- Cu2TiSe3 in C2/m: r2SCAN+rVV10 cell volume per atom 19.1 Å3/atom
- Tm2Ra3O6 in I4/mmm: r2SCAN meta-GGA cell volume per atom 19.1 Å3/atom